DFT results

Crystal & Case & Method & Remark & Result \\
\hline
free pair of neutral strontium and cesium atoms & spin-polarized (unrestricted), lowest state found & scalar-relativistic r2SCAN & - & expectation value of S² at a separation of 0.8 Å 0.76; expectation value of S² at a separation of 0.9 Å 0.76; expectation value of S² at a separation of 1 Å 0.76; expectation value of S² at a separation of 1.1 Å 0.76; expectation value of S² at a separation of 1.2 Å 0.76; expectation value of S² at a separation of 1.3 Å 0.82 \\
α-cristobalite SiO2(101) with 4.9 single silanols per nm² & O atom (in C2H6InO3; bonded to 2 O) of the adsorbed product of the step O-InMe2* + O3 → O-InMe(OOOMe)* (earlier: InMe3 binds at O-H and loses Me as CH4), coverage 0.61 per nm² & r2SCAN ΔSCF on r2SCAN+rVV10 geometries & its lab check passed, but had no case like this; the product may have lower forms & O 1s XPS peak position on a binding-energy scale zeroed at the adsorbate-free surface's vacuum level and calibrated with one measured line 540.45 eV; O 1s BE shift from the substrate signal 2.47 eV; O 1s XPS shift due to initial-state effects, measured from the substrate's own peak 2.83 eV; final-state contribution to the O 1s core-level shift relative to the substrate peak -0.36 eV \\
thermal ALD of Mo on Mo(110) from Mo(acac)3, then chd & doses: 10 Pa for 2 s then 100 Pa for 10 s, with 5 s purges, acac: acetylacetonate, chd: 1,3-cyclohexadiene & a mean-field microkinetic model on r2SCAN+rVV10//rev-vdW-DF2 (worse than guessing on published processes) & this model missed its lab check; the precursor already loosens a ligand as it lands; the model has no sink for the precursor's carbon, so any that stays limits growth; no growth of Mo, with solid C favoured; that may be false, as this functional puts deposition too far uphill & net Mo GPC at 100 °C 0.00 atoms/nm²; net Mo GPC at 200 °C 0.00 atoms/nm²; net Mo GPC at 300 °C 0.00 atoms/nm²; net Mo GPC at 400 °C 0.00 atoms/nm² \\
C2/m β-Ga2O3 with 1.11% Cl substitution on the O sublattice (6.3×10²⁰ dopants/cm³) & periodic array of neutral dopants, site beside 3 Ga (1 of them tetrahedral), at the undoped r2SCAN lattice, no spin-orbit coupling & r2SCAN & the same calculation in HSE06 missed its lab check & Fermi level position with respect to the valence band edge (E_F − E_v) 3.801 eV; increase in the optical gap ΔE_g,opt 0.844 eV; electron optical effective mass 0.390 m_e; ω_p (unscreened) 1.50 eV \\
unsupported 5-cation-layer HfO2 (-111) slab cleaved from the monoclinic P21/c phase & 6 H2O(ads) per side per cell, cell area 44 Å² & LDA on r2SCAN+rVV10 geometries & the same calculation in r2SCAN+rVV10 missed its lab check & γ_surf (mean of both faces, relative to the crystal and free H2O at 0 K) -1.66 J/m2; adsorption energy per H2O relative to the bare film (negative if favorable) -1.384 eV \\
La-substituted wurtzite Al0.67Sc0.33N (8.33% cation-site substitution) & (0001) epitaxial film, -3% biaxial strain, alloy modeled by one Al28Sc16La4N48 SQS & r2SCAN & not checked against measurements & v_L along c at constant D 8.46 km/s \\
In-Ga-Zn oxide (amorphous, 2:1:2 metal atomic ratio) & O atom (neighbours Zn at 1.88 Å (which has 3 O), In at 2.06 Å (4 O), In at 2.13 Å (6 O); 2.95 Å from the defect) at an O vacancy (charge +1; the missing O was bonded to 1 In, 1 Ga and 1 Zn; nearest metals Zn at 1.8 Å, In at 1.9 Å, Ga at 2.4 Å, Zn at 3.0 Å and In at 3.3 Å) & HSE06 on r2SCAN geometries & a learned potential made the glass; this form is never the stable one in HSE06 & s-orbital spin population in the atom's PAW sphere 0.008 electrons; p spin population ρ_p inside the atom's PAW sphere 0.094 electrons \\
Si–O hydrolysis (cluster: Si(OH)F2-OSi(OH)3, model for: SiO2, reagent and solvent: water) & extra explicit H2O: 3, medium: pure water, mechanism: associative & r2SCAN-D4/SMD//B3LYP-D4 & this method missed its lab check & activation free energy at 25 °C (largest rise from the reactants or any earlier minimum) 43.2 kJ mol⁻¹; log10(k_Eyring/s⁻¹) per bond at 25 °C in pure water 5.2 \\